When the reaction CoH(PF3)4(g) + SiCl4(g) + 3/2 H2(g) → CoSi(s) + 4 PF3(g) + 4 HCl(g) is calculated with rev-vdW-DF2 (remark: this method missed its lab check, putting depositions too far uphill), the E_elec(products) − E_elec(reactants) is 3.85 eV, the Gibbs free energy of reaction at 200 °C and 1 bar partial pressure of each gas is 0.16 eV, the Gibbs free energy of reaction at 300 °C and 1 bar partial pressure of each gas is -0.55 eV and the Gibbs free energy of reaction at 400 °C and 1 bar partial pressure of each gas is -1.25 eV.